Crystal, Symmetry, Case, Theory, Result
NaMg2B6C6, P-31m, -, r²SCAN, volume 10 Å³ per atom
Cs2TlSc(BO3)2, P21, -, r²SCAN, bulk modulus 31 GPa
YReCo, Imma, -, r²SCAN, "mean linear thermal expansion at 300 K in the full quasi-harmonic approximation by r2SCAN 8.6 10⁻⁶/K; share of the positive part of the expansion at 300 K that modes with a negative Grüneisen parameter cancel, by r2SCAN 0.00 %; thermal stress on silicon for each kelvin (from the expansion by r2SCAN) 1.25 MPa/K"
BaBi2O4, C2/m, gap: HSE06, "Meep, on r2SCAN+rVV10 with the gap of HSE06", mask's difference in best focus between two pitches 9.9 nm; contrast of the mask's dense lines 100 %
GeSi2, R-3, -, HSE06+D3, volume 20 Å³ per atom
LiBa3CeMgCd4As7, R3m, -, r²SCAN, volume 27 Å³ per atom
Tl2TiO3, Pnma, -, r2SCAN+rVV10, shear modulus 16 GPa; Young's modulus 42 GPa
barium hexafluoronickelate(IV) (BaNiF6), R-3m, -, r²SCAN, shear modulus 26 GPa; Young's modulus 67 GPa